First-principles data

Compound  Symmetry  Case  measured  Theory  Remark  Result
GeNi2Si  P21/m  -  -  r2SCAN  doubtful: it includes the strain energy of another functional's geometry  heat of formation -0.37 eV per atom
O7Pb2V2  Fd-3m  -  O7Pb2V2 (chervetite, P21/c): density 6.31 g/cm³ (measured specific gravity)  PBE  -  mass density 7.524 g/cm^3; mean nearest-neighbour (NN) spacing 2.015 Å; a 10.35 Å; average V-site bond length (6 nearest neighbors) 1.930 Å
CuZn2InSe4  I-42m  -  -  PBE  -  cell volume per atom 24.4 Å3/atom
MoReSe4  P-6m2  -  -  r2SCAN  doubtful: it includes the strain energy of another functional's geometry  heat of formation -0.41 eV per atom
GeSe  -  atomically thin sheet, strained -1% along both in-plane axes  -  PET-OMat-S (machine-learned potential)  doubtful: it relaxed to a cell whose proportions differ from the given one's by over 8%  strain energy 1.353 meV atom⁻¹; mean normal membrane stress (tension positive) -0.523 N/m
Bi2Ga3P  Imm2  -  -  PBE  -  minimum optical phonon frequency ω_min at the Γ point (imaginary modes negative) 36.28 cm⁻¹
MoSSe  -  atomically thin sheet, strained -1.5% along both in-plane axes  -  SCAN  -  strain energy 6.747 meV atom⁻¹; mean normal membrane stress (tension positive) -2.484 N/m
AlCu2O4Sc  C2/m  -  -  MACE-MPA-0+D3(BJ) (machine-learned potential)  -  minimum optical phonon frequency ω_min at the Γ point (imaginary modes negative) 94.29 cm⁻¹